Crystal  Symmetry  System  Functional  Remark  Result  lab value
rutile vanadium(IV) oxide(101) slab  -  film thickness 11.9 Å  HSE03  -  net magnetic moment μ 0.3 μB per atom  -
ScTiO(110) slab  P4/nmm, No. 129  film thickness 8.9 Å  PBEsol  -  DOS near E_F (about ±0.2 eV) 0.864 states/eV per atom  -
Cs2Pd2CoS4  Fmmm, No. 69  point defect O(i)^{×}, vs. pure elements, 36 atoms/cell  PBEsol  -  E_f -1.4 eV  -
Hf2Au8Zn(001) slab  Immm, No. 71  film thickness 12.7 Å  r2SCAN  -  average nearest-neighbour interatomic distance 2.702 Å; film thickness (nucleus to nucleus) 10.84 Å; shortest interatomic distance 2.616 Å  -
LiYB4H16  P-42m, No. 111  -  HSE06+D3(BJ)  -  calculated largest spacing between adjacent energy levels near the Fermi level 6.924 eV; calculated gap between the highest occupied and lowest unoccupied levels 6.924 eV  -
ScFeC2(100) slab  P4/nmm, No. 129  film thickness 9.9 Å  r2SCAN+rVV10  -  vacuum work function 3.7 eV  -
InGa5TeSe5  -  point defect V(Ga)^{×} (site 4 of 5) in a sheet, calculated in a cell of 36 atoms  HISS  doubtful  VBM depth below vacuum 5.8 eV  -
LiBa2CuP2  P-6m2  (11-20) surface, 8.6 Å film  HSE06  -  E_vac − E_CBM 1.8 eV  -
RbO2F2  C2/m, No. 12  -  r2SCAN  -  DOS near E_F (about ±0.2 eV) 0.860 states/eV per atom  -
LaHfNbN3  P21/m, No. 11  -  vdW-DF-C09  doubtful: it includes the strain energy of another functional's geometry  formation enthalpy -1.9 eV atom⁻¹  -
VMo  Pmmn, No. 59  -  PBEsol  -  formation enthalpy -0.1 eV atom⁻¹  -
rubidium permanganate  Pnma, No. 62  point defect Tc(Mn), site fraction 1/4  HSE06  -  lattice constant a 9.561 Å; b 6.047 Å; c-axis lattice parameter 7.808 Å; mean distance between the dopant and its 4 nearest neighbours 1.698 Å; change in cell volume per atom 2.569 %  -
BaZnGe3  I4mm  Al substituting for Zn, 1 in 5  r2SCAN  -  DOS near E_F (about ±0.4 eV) 0.293 states/eV per atom  -
Y3PtIn3Sn2  -  film with its surfaces parallel to the (10-10) planes, film thickness ~13 Å, plane indexed on the ordered lattice, Pb replacing the outermost Sn atoms  HSE06  -  DOS near E_F (about ±0.2 eV) 0.256 states/eV per atom  -
NaCl-type gallium monotelluride  -  point defect Al(Ga), site fraction 1/27  r2SCAN  doubtful  energy of substitution -0.4 eV  -
indium orthoniobate  P2/c, No. 13  point defect Pb(Nb), site fraction 1/4  r2SCAN+rVV10  doubtful: it includes the strain energy of another functional's geometry  energy of substitution 9.2 eV  -
Rb2MnI6(111) slab  Fm-3m, No. 225  film thickness 12.8 Å  r2SCAN+rVV10  -  net magnetic moment μ 0.3 μB per atom  -
Si4CGe3(11-20) slab  P3m1, No. 156  film thickness 7.4 Å  PBEsol  -  surface energy γ 0.6 J m-2  -
La6SbTe3S2(010) slab  C2/m, No. 12  film thickness 19.6 Å  r2SCAN  -  DOS near E_F (about ±0.2 eV) 0.568 states/eV per atom  -
hafnium(IV) oxide(100) slab  Pmn21, No. 31  film thickness 8.5 Å  r2SCAN  -  calculated direct gap E_g,dir 3.542 eV  bulk HfO2 (phase not stated): smallest direct gap = 5.9 eV
Ag4CuIn3  P3m1  (11-20) surface, 7.7 Å film  HSE12s  doubtful  DOS near E_F (about ±0.2 eV) 0.330 states/eV per atom  -
TiRhPtZn(100) slab  I-4m2, No. 119  film thickness 6.0 Å  HISS  -  vacuum work function 4.5 eV  -
MgV2ZrO6  R3, No. 146  point defect v(O)^{×} (site 2 of 2), vs. pure elements, 40 atoms/cell  PBEsol  -  E_f 5.7 eV  -
YRh2As2(100) slab  P4/nmm, No. 129  film thickness 4.2 Å  AM05  -  vacuum work function 4.1 eV  -
Bi2Sb2S3Se3  -  neutral Se vacancy (next to 3 Bi and 2 Sb) in a sheet, 30-atom cell  PBEsol+D3(BJ)  -  VBM depth below vacuum 5.0 eV  -
BaHfSe3(001) slab  Cmcm, No. 63  film thickness 5.2 Å  PBEsol  -  E_vac − E_CBM 3.5 eV  -
MoRh4Pt4  I4/mmm, No. 139  -  PBEsol  -  calculated band gap 0.0 eV  -
Hf10In3Sb3  P-62m, No. 189  point defect O(i)^{×}, vs. pure elements, 32 atoms/cell  r2SCAN  doubtful  E_f -5.2 eV  -
Sc6Au5Ag  Cmmm  -  PBEsol  -  formation enthalpy -0.7 eV atom⁻¹  -
Ca2AgZn4Ge3  P-4m2, No. 115  point defect V(Ge)^{×} (5-fold site), vs. pure elements, 30 atoms/cell  LDA  doubtful: it includes the strain energy of another functional's geometry  E_f 1.6 eV  -
hcp metallic silver  -  point defect Li(Ag), site fraction 1/36  PBEsol  -  energy of substitution -0.6 eV  -
Nb2GaN(10-10) slab  P63/mmc, No. 194  film thickness 10.8 Å  HSEsol  -  calculated band gap 0.0 eV  -